{"formula": "NiSn2", "sg": "Pnma", "case": "(010) surface, 6.0 Å film", "xc": "HSE06", "remark": "doubtful: it includes the strain energy of another functional's geometry", "surface energy [J/m2]": 0.73}